PET-OMAD-S (machine-learned potential) predicts that Ag₂Au₃In₄ (P3m1) (remark: without LO-TO splitting) has a top optical phonon of 151 cm⁻¹.